[LDA on r²SCAN+rVV10 geometries] Pca2_1 Hf0.5Zr0.5O2 (100) slab in vacuum (6 cation layers), polar axis ∥ c, Hf–Zr alternating planes, 1×2 cell, bare, 1 Be on Hf and 1 V_O per 51 Å² cell, dopants one cation layer beneath the surface at the lower-vacuum-level face (as found before doping) (remark: the same calculation in r2SCAN+rVV10 missed its lab check; the doped film is only metastable; the doped film is only metastable with the dopants in the middle; includes a rearrangement of a face with the dopants in the middle): segregation energy from the film's middle (negative if favorable) = -1.791 eV per Be